Calculated properties

- CoIr7 [Fm-3m]: SCAN net magnetic moment 0.41 μB per atom
- NaAgFeBr4 [P2/m]: PBEsol+SOC net magnetic moment 0.57 μB per atom
- MnNi5P [P4/mmm]: AM05 net magnetic moment 0.60 μB per atom
- La2FeZnO6 [R-3]: HSE06 net magnetic moment 0.20 μB per atom
- CuAg3Br4Cl4 [C2/m]: rVV10 (remark: doubtful) net magnetic moment 0.07 μB per atom
- L10 NiPd: PBEsol (remark: doubtful) net magnetic moment 0.51 μB per atom
- CuAgCoBr4 [I-4], under uniaxial strain of +3% in the [110] direction, other dimensions fixed: LDA net magnetic moment 0.43 μB per atom
- Cr2WNi9 [P-3m1]: LDA net magnetic moment 0.51 μB per atom